Ru_Ni at the CSL interface between NiAl(110) and bcc Ta(110), solute coverage 1 atom per 0.70 nm², 2:3 coincidence cell, 0° rotation, Ta strained 0.1% and 0.1%; r2SCAN (remark: not checked against measurements; an idealized interface, with no sites tried inside the Ta; the conductor would break within itself first); free-surface segregation energy from a substitutional site in bulk NiAl (negative if bound) (solute on the Ta fracture surface): 0.95 eV